DFT results

1. InGaZnO4 in a low-density amorphous state at 4.75 g/cm³, H atom (of a hydroxyl; nearest O at 0.999 and 1.68 Å; its O has In at 2.18 Å (which has 5 O), In at 2.26 Å (5 O), In at 2.28 Å (5 O)) at interstitial H (charge +1; as a hydroxyl; nearest metals In at 2.5 Å, In at 2.5 Å, Zn at 2.6 Å, In at 2.7 Å and In at 2.7 Å): r2SCAN meta-GGA (remark: such values missed their lab check, which had only other elements; a learned potential made the glass) ²H C_Q 0.192 MHz, asymmetry parameter of the nuclear quadrupole interaction 0.05